We ran vdW-DF on BaCu2BP in I4mm (on the lattice of BaIr2BP) and found that its DOS within ~0.2 eV of E_F is 0.452 states/eV per atom.

When V4Cr in R-3m is calculated with LDA, the DOS within ~0.2 eV of E_F is 1.394 states/eV per atom.

We ran vdW-DF on Y₂Pt₆B in Fm-3m, cubic (on the lattice of Y2Ni6B) and found that its DOS within ~0.2 eV of E_F is 0.634 states/eV per atom.

We ran GGA-PBEsol on RuPtNi₂Ge₂ in P4mm, tetragonal and found that its DOS within ~0.2 eV of E_F is 0.891 states/eV per atom, its spin polarization P close to the Fermi level is -4.01 %, its G_VRH is 46.52 GPa, its VRH Young's modulus is 130.3 GPa, its second-order elastic constant C11 is 241.4 GPa and its second-order elastic constant C12 is 211.7 GPa.

We ran r2SCAN+SOC on Ru₂CuAl₃ in Cmmm, orthorhombic (at 2.5 GPa) and found that its DOS within ~0.2 eV of E_F is 0.293 states/eV per atom.

When WMoSiGe3 in Cm (-1% uniaxial strain along [100]) is calculated with optB88-vdW, the DOS within ~0.2 eV of E_F is 0.179 states/eV per atom.

When Ta₃Nb₂ in R-3m, rhombohedral (on the lattice of Ta3Mo2) is calculated with SCAN, the DOS within ~0.2 eV of E_F is 1.222 states/eV per atom.

We ran GGA-PBEsol on B2 VRu (-3% biaxial strain in the (111) plane, other dimensions held) and found that its DOS within ~0.2 eV of E_F is 1.426 states/eV per atom, its avg. Fermi velocity v_F is 3.365 10⁵ m/s, its strain energy is 49.71 meV/atom and its average in-plane stress (tensile positive) is -22.04 GPa.

When Sn3Ge2 in Imm2 is calculated with GGA-PBEsol, the DOS within ~0.2 eV of E_F is 0.106 states/eV per atom, the G_VRH is 25.71 GPa, the VRH Young's modulus is 65.68 GPa, the polycrystalline Poisson's ratio ν (Hill average) is 0.277, the estimated Vickers hardness (empirical correlation) is 3.882 GPa and the speed of sound (longitudinal, polycrystalline) is 3.869 km s⁻¹.

When HgGa₄P₄Te in R3m, rhombohedral (-3.6% biaxial strain in the (0001) plane, other dimensions held) is calculated with GGA-PBEsol, the DOS within ~0.2 eV of E_F is 0.140 states/eV per atom, the strain energy is 31.19 meV/atom and the average in-plane stress (tensile positive) is -6.589 GPa.

When PtAl₃ in P2₁/m, monoclinic is calculated with LDA, the DOS within ~0.2 eV of E_F is 0.302 states/eV per atom.

We ran r²SCAN on Pd3In in Pm-3m (+0.8% uniaxial strain along [110]) and found that its DOS within ~0.2 eV of E_F is 0.730 states/eV per atom, its avg. Fermi velocity v_F is 3.860 10⁵ m/s, its strain energy is 0.291 meV/atom and its longitudinal stress in uniaxial tension (+) or compression (−) is 0.782 GPa.